Compound  Space group  Case  Functional  Remark  Result
BaNbO3  P63/mmc  -  SevenNet-l3i5 (machine-learned potential)  -  bulk modulus 112 GPa
GeSSe  P3m1  -  PBE+D3(BJ)  -  bulk modulus 39 GPa
O3PbRb2  Cmcm  under uniaxial strain of +1.6% in the [100] direction  HSE06@PBE  -  theoretical smallest direct gap 2.773 eV
CoFeNi6  P4/mmm  -  SevenNet-l3i5 (machine-learned potential)  -  volume 10.9 Å³ per atom
FeCoPt  Imm2  -  RPBE  -  density of states within about 0.2 eV of the Fermi level 1.060 states/eV per atom; mean Fermi velocity 2.854 10⁵ m/s; spin polarisation near the Fermi level -68.27 %; largest spin moment on one atom 2.791 μB
AlIn5P6  Pm  ε_biax = -2% in the (001) plane  PBE  -  longest distance from In to its first shell of neighbours 2.582 Å; strain normal to the (001) plane 1.127 %
trigonal tellurium  P3121  -  PBE  -  lowest optical phonon at the zone centre (negative if imaginary) 82.00 cm⁻¹
ordered Ge0.75Si1.25C  Pm  ε_biax = +1.2% in the (100) plane  r2SCAN  -  theoretical band gap 0.00 eV
O6Si2Sn  C2/c  ε_biax = +0.5% in the (100) plane  HSE06@PBE  -  theoretical band gap 5.13 eV
Al3PAsSb  P3m1  -  PBEsol  -  formation energy -0.32 eV per atom
ordered Cd0.2Zn0.8S  P3m1  -  PET-OMat-S (machine-learned potential)  -  formation energy -0.76 eV per atom
NbS4W  Cm  ε_biax = +1.2% in the (100) plane  GFN1-xTB (tight binding)  -  volume 16.7 Å³ per atom
D023 hafnium trialuminide  -  -  LDA (VWN)  -  density of states within about 0.2 eV of the Fermi level 0.289 states/eV per atom
CdPbSe2  R-3m  +3% biaxial strain parallel to (0001), zero out-of-plane strain  r2SCAN  -  hole mass (harmonic mean over directions) 0.389 m_e; energy relative to the unstrained cell 18.25 meV/atom; mean in-plane stress, positive in tension 3.505 GPa
Ba2Hf3O9Sr  P4/mmm  -  PBE  -  density 7.897 g/cm³; mean distance to the nearest neighbour 2.255 Å; lattice constant a 4.180 Å; mean distance from the Hf site to its first shell of neighbours 2.088 Å
Hf3O8Si  P-43m  -  HSE06  -  theoretical smallest direct gap 5.971 eV
TiMoN2  P63/mmc  +2% biaxial strain in the (0001) plane  LDA  -  strain normal to the (0001) plane -0.972 %
CsCl-type CaTl  Pm-3m  -  SCAN  -  density of states within about 0.2 eV of the Fermi level 0.425 states/eV per atom; mean Fermi velocity 10.45 10⁵ m/s
ordered W0.75Mo0.25Se2  Pmm2  -  HSE06  -  theoretical smallest direct gap 1.616 eV
ordered Hf0.6Zr0.4S2  P-3m1  +4.5% shear, axes [1-100] and [11-20]  MACE-MPA-0+D3(BJ) (machine-learned potential)  -  energy relative to the unstrained cell 8.430 meV/atom; shear stress 2.736 GPa
MgO  Fm-3m  -  PBE  -  electron effective mass 0.34 electron masses
La2AgCuAs4  P-4m2  on the lattice of La2AgCuSb4  PBE  -  density of states within about 0.2 eV of the Fermi level 0.458 states/eV per atom
Ga3V  Pm-3n  at 15 GPa  WC  not the ground state  magnetic moment 0.11 μB per atom
Ir2PtNiSi4  Pm  -3% biaxial strain in the (100) plane, other dimensions held  r2SCAN  -  density of states within about 0.2 eV of the Fermi level 0.228 states/eV per atom; energy relative to the unstrained cell 40.91 meV/atom; mean in-plane stress, positive in tension -16.73 GPa